{"compound": "ordered Ag2ZnSiSe1.5S2.5", "space_group": "No. 1", "method": "hybrid DFT (HSE06)", "remark": "doubtful: it includes the strain energy of another functional's geometry", "energy of mixing from Ag2ZnSiS4 and Ag2ZnSiSe4 in the Pc structure [meV/atom]": 0.817}